Li-Pb-Sn compound Li<sub>2</sub>PbSn (P4/mmm, No. 123), +3% axial strain in the [110] direction by PBE → lattice constant a 5.029 Å, lattice constant c 3.472 Å, density 6.430 g/cm³, mean distance to the nearest neighbour 3.055 Å, shortest distance from Pb to its first shell of neighbours 3.055 Å, longest distance from Pb to its first shell of neighbours 3.055 Å
Na3As (P63/mmc), on the lattice of Na3Sb by PBEsol → mean distance to the nearest neighbour 3.085 Å, mean distance from the As site to its 11 nearest neighbours 3.298 Å